formula & space group & case & theory & remark & result \\
\hline
HfSiC$_2$ & P3m1 & (11$\bar{2}$0) surface, 5.0-Å-thick slab & r2SCAN meta-GGA & - & ⟨d$_{NN}$⟩ 1.907 Å; slab thickness d between the centres of the outermost atoms 3.609 Å; smallest interatomic separation 1.787 Å \\
ZnCdS$_2$ & P3m1 & (11$\bar{2}$0) surface, 3.9-Å-thick slab & HSE06@PBE & - & IP 7.05 eV \\
In$_2$CuAu & P$\bar{3}$m1 & (10$\bar{1}$0) surface, 3.6-Å-thick slab & DFT (PBEsol) & - & calculated band-gap energy 0.00 eV \\
ScYN$_2$ & P4/mmm & (110) surface, 9.4-Å-thick slab & SevenNet-0+D3(BJ) (machine-learned potential) & - & surface formation energy 1.38 J m⁻² \\
Mo$_3$WS$_2$Se$_6$ & Cm & neutral vacancy on the Mo sublattice (V$_{\mathrm{Mo}}$) (site 1 of 3), supercell size: 24 atoms & r²SCAN+D3(BJ) & - & average displacement of first-nearest-neighbor atoms away from the defect site 0.019 Å; maximum change in position of a host atom 0.504 Å \\
TaN & P-62m & (10-10) surface, 7.5 Å film & DFT (PBE) & doubtful: it includes the strain energy of another functional's geometry & surface formation energy 2.79 J m⁻² \\
hcp Ni & P63/mmc & Cu substituting for Ni, 2.78% Cu & DFT (PBEsol) & - & a-axis length 2.449 Å; lattice parameter c 4.021 Å; average nearest-neighbor distance at the 12-coordinate dopant site 2.463 Å; ΔV$_{atom}$/V$_{atom}$ 0.303 % \\
Nb$_2$CP & P6$_3$/mmc & substitutional S impurity at the P site (S$_{\mathrm{P}}$), substituted fraction x = 1/8 & r2SCAN meta-GGA & - & D(E) averaged from about 0.4 eV below to about 0.4 eV above E$_F$ 0.351 states/eV per atom \\
Nb & Im-3m & - & r2SCAN meta-GGA & doubtful & D(E) averaged from about 0.4 eV below to about 0.4 eV above E$_F$ 1.348 states/eV per atom \\
Sr & Im$\bar{3}$m & substitutional Cs (Cs$_{\mathrm{Sr}}$), 12.5% Cs-doped & DFT (PBE) & doubtful: the average over energy may be far from the value at the Fermi level itself, and can even change the other way & D(E) averaged from about 0.4 eV below to about 0.4 eV above E$_F$ 1.340 states/eV per atom \\
MgC$_2$ & I4/mmm & substitutional N impurity at the C site (N$_{\mathrm{C}}$), substituted fraction x = 1/16 & DFT (PBE) & - & a-axis length 3.605 Å; lattice parameter c 5.606 Å; mean shortest interatomic distance from the doping site 1.201 Å; ΔV$_{atom}$/V$_{atom}$ -2.610 % \\
NbFeBa$_2$O$_6$ & P4/mmm & neutral Cu in an interstitial position (Cu$_{\mathrm{i}}$), supercell size: 30 atoms & WC & not the ground state & D(E) averaged from about 0.4 eV below to about 0.4 eV above E$_F$ 0.226 states/eV per atom; spin polarization P close to the Fermi level -47.93 %; net spin magnetisation per cell 12.44 μB; max. atomic spin moment m$_s$ 3.590 μB \\